We ran HSE on EuBi2O4Cl in P4/mmm and found that its electronic density of states near the Fermi level (within about 0.4 eV) is 0.000 states/eV per atom and its largest atomic spin magnetic moment is 5.988 μB.
When NbVO4 in Cmcm is calculated with r2SCAN-L, the calculated band gap E_g is 0.00 eV.